| formula | case | method | remark | result |
|---|---|---|---|---|
| silicon | Ag_Si-H_i pair, charge +1, spin 1/2, about C1 symmetry, nucleus: Si with 3 Si at 2.31 to 2.38 Å and 1 Ag at 2.40 Å, 4.16 Å from the atom with the most spin | PBEsol on HSE06 geometries | the isotropic part lacks core polarization | isotropic ²⁹Si hyperfine coupling a -19.0 MHz; axial ²⁹Si hyperfine coupling b (A∥ = a + 2b) -10.1 MHz |
| gallium arsenide | Ge_Ga center, charge +1, defect conc. 1E20 cm-3, w/o free-carrier scattering | PBEsol (partly with r2SCAN force constants) + T-matrix and Boltzmann transport | the same calculation in r2SCAN missed its lab check on dopants that give free carriers; the defect's scattering is probably a little low | lattice thermal conductivity at 300 K (free paths limited by boundaries to 20 nm) 5.88 W/(m K); lattice thermal conductivity at 300 K (free paths limited by boundaries to 100 nm) 12.8 W/(m K); lattice thermal conductivity at 300 K (free paths limited by boundaries to 1000 nm) 24.4 W/(m K) |
| reaction MoCp(NO)* → Mo(Cp)* + NO* on Mo(321) | - | harmonic transition-state theory on r2SCAN+rVV10//rev-vdW-DF2 | the same calculation in rev-vdW-DF2 missed its lab check on barriers; a lower path, on which other bonds change too, may exist | log10 of the forward rate constant in s⁻¹ (200 °C) 4.2; log10 of the forward rate constant in s⁻¹ (300 °C) 6.0; log10 of the forward rate constant in s⁻¹ (400 °C) 7.2; log10 of the backward rate constant in s⁻¹ (300 °C, per site at unit coverages) 6.4 |
| (001) slab in vacuum with 4 cation layers cleaved from bulk α-PbO2-type SnO2 (space group Pbcn) | Miller indices referred to a 4.7 × 5.7 × 5.2 Å cell, clean surface | one-shot HSE06 on r2SCAN+rVV10 orbitals and geometries | not checked against measurements; it may have no barrier to the lower form; a one-shot gap may be too wide; only metastable; the k-mesh can miss a band edge | electron affinity (face with the higher vacuum level) 6.30 eV; electron affinity (face with the lower vacuum level) 6.11 eV; calculated band gap (counting any surface states) 2.1 eV |
| a-InGaZnO4 (low density, 5.53 g/cc) | O atom (bonded to 2 In and 1 Zn at 1.97 to 2.09 Å), quenched structure 1, no defects | LAK on r2SCAN geometries | such values missed their lab check; a learned potential made the glass | quadrupole coupling C_Q of ¹⁷O 3.87 MHz |
| amorphous indium gallium zinc oxide with an atomic ratio of In:Ga:Zn = 1:1:2 | In atom (bonded to 6 O at 2.10 to 2.28 Å), quenched structure 3, no defects | LAK on r2SCAN geometries | such values missed their lab check, which had only other elements; a learned potential made the glass | quadrupole coupling C_Q of ¹¹⁵In -127 MHz |
| Ni_Al substitutional defect at the coincidence-site interface of NiAl(110) and cubic (3C) SiC(111) with Si termination | substituting on the most open Al site, one antisite atom per 1.16 nm², matched at 10:14 surface cells, rotated by 10.9°, SiC strained by 1.4% and -0.6% | r²SCAN | not checked against measurements; an idealized interface, with no sites tried inside the SiC | segregation energy from a substitutional site in bulk NiAl (negative if bound) -0.37 eV |
| α-Al2O3(0001) (hydroxylated, bridging OH: 15.3 nm⁻²) | band of the O-H stretch of OH bonded to two Al (one mode per cell) at the reacting site after the step O-H* + MoOCl4 → O-MoOCl3* + HCl, slab model with a cell area of 1.4 nm² | GGA-PBEsol | not checked against measurements; the product may have lower forms | infrared intensity (per cell, field normal to the surface) 10 km/mol |
| the gas-phase dissociative electron attachment e⁻ + Rh(Me-amd)(C2H4) → Rh(C2H4)⁻ + Me-amd | Me-amd: N,N'-dimethylacetamidinato | r2SCAN-D4//ωB97X-D3(BJ) | not checked against measurements | thermochemical threshold energy at 0 K 2.50 eV |
| amorphous TiO2 with 4.1 OH per nm² | reaction O-[C4H12NSi]* + TiCl4 → O-TiCl3* + [C4H12NSi]Cl* at a full inhibitor layer of bis(dimethylamino)dimethylsilane (bound by SiMe2(NMe2)2 + H* → SiC4H12N* + C2H7N; 2.0 per nm²), less one molecule per cell,, 1.46 nm² cell | r2SCAN+rVV10 | one patch of a glass that a learned potential made | reacting Si-Cl distance at the transition state 2.33 Å; reacting Ti-O distance at the transition state 1.89 Å; reacting Si-O distance at the transition state 2.00 Å; reacting Ti-Cl distance at the transition state 2.52 Å |
| an adlayer of RuCp on Ru/Si-terminated CsCl-type RuSi(110) | 1.7 nm² cell | r2SCAN+rVV10//rev-vdW-DF2 | not checked against measurements; may be too high, as it was run without spin | mean formation energy per adsorbate (4.1 per nm², against Ru(s), CH4(g) and H2(g)) 6.25 eV |
| vacuum-separated HfO2 (010) slab containing 6 cation layers and constructed from the monoclinic structure (space group P21/c) | relaxed in-plane lattice parameters, as-cut surface areas, clean surfaces | r2SCAN+rVV10 | the same calculation in HSE06 missed its lab check; the k-mesh can miss a band edge | ionisation energy (from the bulk band edge, mean of both faces) 8.25 eV |